Simulation summary

* monoclinic Be2O5Sr3 (No. 14): DFT-r2SCAN mass density 4.31 g/cm³, ΔE vs. competing phases 3 meV atom⁻¹, E_coh per atom 5.70 eV per atom
* ZrCu (Pm-3m): DFT-r2SCAN mass density 7.40 g/cm³, ΔE vs. competing phases 46 meV atom⁻¹, E_coh per atom 4.91 eV per atom, N(E_F) 0.52 per eV per atom; vs measured: ZrCu (amorphous, metallic glass): density = 7.33 g/cm³